CaLa (space group P4/mmm, tetragonal)
functional: PET-OMat-S (machine-learned potential)
remark: doubtful: the cell and its end members may not have kept one structure
mixing energy relative to Ca and La in the Fm-3m structure: 115.8 meV per atom